DFT results

| formula | case | method | remark | result |
|---|---|---|---|---|
| OSG (SiCOH) with two methyl groups per three Si atoms (modeled as Si27C18O45H54) | one triplet O2 molecule, in the limiting constriction of one cell, whose centre lies 1.81 Å from the nearest atom of the undistorted network, shortest contact 2.43 Å for O···H | r²SCAN+rVV10 | not checked against measurements; the glass is a bond-switching model; the search can miss sites where the gas takes an electron or reacts; what the saddle joins is unconfirmed; the top is approximate, as no saddle converged | barrier to permeation (highest point of the easiest path through the glass, relative to the free gas) 0.11 eV; barrier to diffusion (highest point of the easiest path through the glass, relative to the lowest site) 0.40 eV; zero-point correction to the barrier to permeation 0.03 eV |
| amorphous SiOCN network in which 11% of the atoms are hydrogen (simulation cell Si40O40N18C10H14) | one H2O molecule, at one cell's bottleneck, in a ring of 9 Si, 2 C, 2 N and 5 O atoms, centred 2.24 Å from the nearest atom of the undisturbed glass, closest contact O to H 2.26 Å | r²SCAN on r²SCAN+rVV10 geometries | not checked against measurements; the glass is a bond-switching model; for the intact gas, which may also react with the glass | barrier to permeation (highest point of the easiest path through the glass, relative to the free gas) 0.25 eV; barrier to diffusion (highest point of the easiest path through the glass, relative to the lowest site) 0.85 eV |
| H-free amorphous silicon oxycarbide with 9 at.% C (Si42C10O64 model) | one N2 molecule | r²SCAN+rVV10 | not checked against measurements; the glass is a bond-switching model; for the intact gas, which may also react with the glass; in some cells the top is approximate, as no saddle converged | barrier to permeation (highest point of the easiest path through the glass, relative to the free gas, median over 5 cells) 0.61 eV; barrier to permeation with zero-point energy (highest point of the easiest path through the glass, relative to the free gas, median over 5 cells) 0.66 eV; barrier to diffusion (highest point of the easiest path through the glass, relative to the lowest site, median over 5 cells) 0.92 eV; barrier to diffusion with zero-point energy (highest point of the easiest path through the glass, relative to the lowest site, median over 5 cells) 0.95 eV |
| a-SiN:H with 20 at.% H (Si44N62H26 model) | one He atom, bottleneck in one glass cell, ring composition 10 Si + 10 N, center-to-nearest-atom distance 1.69 Å in the unperturbed host, shortest contact r(He···H) = 1.94 Å | r²SCAN+rVV10 | not checked against measurements; the glass is a bond-switching model | barrier to permeation (highest point of the easiest path through the glass, relative to the free gas) 0.33 eV; barrier to diffusion (highest point of the easiest path through the glass, relative to the lowest site) 0.37 eV; zero-point correction to the barrier to permeation 0.04 eV |
| glassy GeS2 | one H2 molecule | PBE0-D3(BJ) on r²SCAN+rVV10 geometries | not checked against measurements; a learned potential made the glass; in some cells the top is approximate, as no saddle converged, or one of the path's saddles is unconfirmed, so the barrier may be too low | barrier to permeation (highest point of the easiest path through the glass, relative to the free gas, median over 5 cells) 0.16 eV; barrier to diffusion (highest point of the easiest path through the glass, relative to the lowest site, median over 5 cells) 0.31 eV |
| glassy Si4O5N2 | one CH4 molecule, in the ring of 8 Si, 3 N and 5 O forming one cell's limiting constriction, whose centre lies 1.9 Å from the nearest atom of the undistorted network, shortest contact 2.10 Å for H···O | rev-vdW-DF2 on r²SCAN+rVV10 geometries | not checked against measurements; a learned potential made the glass | barrier to permeation (highest point of the easiest path through the glass, relative to the free gas) 1.69 eV; barrier to diffusion (highest point of the easiest path through the glass, relative to the lowest site) 1.68 eV |
| amorphous hydrogenated silicon carbonitride (a-SiCN:H) containing 39 at.% hydrogen (Si36N22C28H54 model) | one NO molecule, in the limiting constriction of one cell, whose centre lies 2.06 Å from the nearest atom of the undistorted network, shortest contact 2.21 Å for N···H | PBE0-D3(BJ) on r²SCAN+rVV10 geometries | not checked against measurements; the glass is a bond-switching model; the search can miss sites where the gas takes an electron or reacts; the barrier is only a lower bound for its path; the top is approximate, as no saddle converged | barrier to permeation (highest point of the easiest path through the glass, relative to the free gas) 0.03 eV; barrier to diffusion (highest point of the easiest path through the glass, relative to the lowest site) 0.28 eV |
| FSG (SiOF) with 7 at.% F (modeled as Si36F8O68) | one Cl2 molecule | r²SCAN+rVV10 | not checked against measurements; the glass is a bond-switching model | barrier to permeation (highest point of the easiest path through the glass, relative to the free gas, median over 5 cells) 0.90 eV; barrier to permeation with zero-point energy (highest point of the easiest path through the glass, relative to the free gas, median over 5 cells) 0.94 eV; barrier to diffusion (highest point of the easiest path through the glass, relative to the lowest site, median over 5 cells) 1.39 eV; barrier to diffusion with zero-point energy (highest point of the easiest path through the glass, relative to the lowest site, median over 5 cells) 1.41 eV |
| glassy Al2O3 | one He atom, diffusion bottleneck in one simulation cell, ring of 5 Al + 5 O, center 1.76 Å from the nearest unperturbed host atom, closest contact d(He–Al) = 1.86 Å | r²SCAN on r²SCAN+rVV10 geometries | not checked against measurements; a learned potential made the glass | barrier to permeation (highest point of the easiest path through the glass, relative to the free gas) 1.41 eV; barrier to diffusion (highest point of the easiest path through the glass, relative to the lowest site) 1.27 eV |
| organosilicate glass (SiCOH) with CH3/Si = 1/3 (Si30C10O55H30 model) | one NO molecule | PBE0-D3(BJ) on r²SCAN+rVV10 geometries | not checked against measurements; the glass is a bond-switching model; the search can miss sites where the gas takes an electron or reacts; in some cells the gas only turns or shifts at the saddle, or the top is approximate, as no saddle converged, or the barrier is only a lower bound for its path | barrier to permeation (highest point of the easiest path through the glass, relative to the free gas, median over 5 cells) 0.41 eV |
| amorphous SiO2 | one CH4 molecule, at one cell's bottleneck, in a ring of 9 Si and 9 O atoms, centred 2.59 Å from the nearest atom of the undisturbed glass, closest contact H to O 2.31 Å | rev-vdW-DF2 on r²SCAN+rVV10 geometries | not checked against measurements; a learned potential made the glass | barrier to permeation (highest point of the easiest path through the glass, relative to the free gas) 0.32 eV; barrier to diffusion (highest point of the easiest path through the glass, relative to the lowest site) 0.62 eV |
| low-k organosilicate glass (SiCOH) with a 1:1 CH3:Si ratio (Si22C22O33H66 supercell) | one CH4 molecule, one amorphous cell, at the diffusion path's bottleneck, nearest atom 1.67 Å from its center in the gas-free matrix, minimum penetrant–matrix distance H–H 2.10 Å | PBE0-D3(BJ) on r²SCAN+rVV10 geometries | not checked against measurements; the glass is a bond-switching model | barrier to permeation (highest point of the easiest path through the glass, relative to the free gas) 0.26 eV; barrier to diffusion (highest point of the easiest path through the glass, relative to the lowest site) 0.48 eV |
| amorphous Ta2O5 | one H2O molecule, at one cell's bottleneck, in a ring of 6 Ta and 6 O atoms, centred 2.34 Å from the nearest atom of the undisturbed glass, closest contact H to O 1.69 Å | PBE0-D3(BJ) on r²SCAN+rVV10 geometries | not checked against measurements; a learned potential made the glass; for the intact gas, which may also react with the glass | barrier to permeation (highest point of the easiest path through the glass, relative to the free gas) -0.02 eV; barrier to diffusion (highest point of the easiest path through the glass, relative to the lowest site) 1.25 eV |
| amorphous phosphosilicate with a 1:8 phosphorus-to-silicon atom ratio (represented by Si32P4O74) | one Cl2 molecule, in the limiting constriction of one cell, whose centre lies 1.71 Å from the nearest atom of the undistorted network, shortest contact 2.73 Å for Cl···O | rev-vdW-DF2 on r²SCAN+rVV10 geometries | not checked against measurements; the glass is a bond-switching model; the gas only turns or shifts at the saddle | barrier to permeation (highest point of the easiest path through the glass, relative to the free gas) 1.87 eV; barrier to diffusion (highest point of the easiest path through the glass, relative to the lowest site) 2.43 eV |
| glassy ZrO2 | one Ar atom | rev-vdW-DF2 on r²SCAN+rVV10 geometries | not checked against measurements; a learned potential made the glass; in some cells a lower path may be missing, or what the saddle joins is unconfirmed, or the barrier is only a lower bound for its path | barrier to permeation (highest point of the easiest path through the glass, relative to the free gas, median over 5 cells) 5.22 eV; barrier to diffusion (highest point of the easiest path through the glass, relative to the lowest site, median over 5 cells) 3.84 eV |
| borophosphosilicate glass (Si28B6P4O75, B:P:Si = 3:2:14) | one N2 molecule, at the diffusion bottleneck of one model cell, within a ring of 9 silicon, 2 boron and 11 oxygen atoms, centred 1.99 Å from the nearest atom of the undistorted glass, with a closest contact of 2.56 Å between N and B | PBE0-D3(BJ) on r²SCAN+rVV10 geometries | not checked against measurements; the glass is a bond-switching model | barrier to permeation (highest point of the easiest path through the glass, relative to the free gas) 0.97 eV; barrier to diffusion (highest point of the easiest path through the glass, relative to the lowest site) 1.18 eV |
| hydrogenated a-C containing 36 atom % H (C96H54 supercell) | one CO molecule | PBE0-D3(BJ) on r²SCAN+rVV10 geometries | not checked against measurements; the glass is a bond-switching model; for the intact gas, which may also react with the glass; in some cells a lower path may be missing | barrier to permeation (highest point of the easiest path through the glass, relative to the free gas, median over 5 cells) 1.64 eV; barrier to diffusion (highest point of the easiest path through the glass, relative to the lowest site, median over 5 cells) 1.52 eV |
| glassy Al2SiO5 | one H2 molecule, in the ring of 2 Al, 3 Si and 5 O forming one cell's limiting constriction, whose centre lies 1.64 Å from the nearest atom of the undistorted network, shortest contact 2.00 Å for H···O | PBE0-D3(BJ) on r²SCAN+rVV10 geometries | not checked against measurements; a learned potential made the glass | barrier to permeation (highest point of the easiest path through the glass, relative to the free gas) 1.24 eV; barrier to diffusion (highest point of the easiest path through the glass, relative to the lowest site) 1.24 eV |
| amorphous TiO2 | one He atom, at one cell's bottleneck, in a ring of 5 Ti and 5 O atoms, centred 1.63 Å from the nearest atom of the undisturbed glass, closest contact He to O 2.17 Å | r²SCAN on r²SCAN+rVV10 geometries | not checked against measurements; a learned potential made the glass; bonds of the glass change | barrier to permeation (highest point of the easiest path through the glass, relative to the free gas) 0.99 eV; barrier to diffusion (highest point of the easiest path through the glass, relative to the lowest site) 0.91 eV |
| a-SiO2 (1 OH per 6 Si, Si36O75H6 supercell) | one NH3 molecule, closest guest–host pair H···O at 2.02 Å, in one cell's bottleneck, bounded by a ring of 10 Si plus 10 O and centred 2.21 Å from the nearest atom of the glass without the guest | PBE0-D3(BJ) on r²SCAN+rVV10 geometries | not checked against measurements; the glass is a bond-switching model; a lower path may be missing | barrier to permeation (highest point of the easiest path through the glass, relative to the free gas) 0.40 eV; barrier to diffusion (highest point of the easiest path through the glass, relative to the lowest site) 1.27 eV |
| glassy HfSiO4 | one Kr atom, in the ring of 4 Hf, 2 Si and 6 O forming one cell's limiting constriction, whose centre lies 2.04 Å from the nearest atom of the undistorted network, shortest contact 2.67 Å for Kr···O | PBE0-D3(BJ) on r²SCAN+rVV10 geometries | not checked against measurements; a learned potential made the glass; the top is approximate, as no saddle converged | barrier to permeation (highest point of the easiest path through the glass, relative to the free gas) 2.06 eV; barrier to diffusion (highest point of the easiest path through the glass, relative to the lowest site) 2.44 eV |
| organosilicate glass (SiCOH) with 25% of the bridging O atoms replaced by CH2 (Si32C16O48H32 supercell) | one H2 molecule, at the bottleneck of one cell, ring of 8 Si, 2 C and 6 O atoms, centered 1.54 Å from the nearest atom of the unperturbed glass, shortest contact H–H 2.17 Å | r²SCAN+rVV10 | not checked against measurements; the glass is a bond-switching model; the top is approximate, as no saddle converged | barrier to permeation (highest point of the easiest path through the glass, relative to the free gas) 0.23 eV; barrier to diffusion (highest point of the easiest path through the glass, relative to the lowest site) 0.35 eV; zero-point correction to the barrier to permeation 0.09 eV |